crystal & space group & functional & surface energy [J/m2] \\
\hline
cubic Ni7Pt(110) slab & #225 & r2SCAN & 2.4 \\